Q: What does r²SCAN+rVV10 give for Pb3Ni2O5 (Cmmm, No. 65)?
A: The formation energy is -1.0 eV/atom.

Q: What does HSE06 give for Mn3Pt5 (P2/m, No. 10)?
A: The density of states within about 0.4 eV of the Fermi level is 0.370 states/eV per atom and the largest spin moment on one atom is 4.381 μB.

Task: estimate the MEAM (force field) result for Ti2Ni3 (Cmcm, No. 63) (+2% [100] uniaxial strain) (remark: doubtful: it relaxed to a cell whose proportions differ from the given one's by over 8%).
Answer: volume 13 Å³/atom

Q: What does MACE-MPA-0 (machine-learned potential) give for Li2SnF6 (P321, No. 150) ((10-10) biaxial strain, ε = +1%)?
A: The energy relative to the unstrained cell is 0.409 meV/atom and the mean in-plane stress, positive in tension is 0.497 GPa.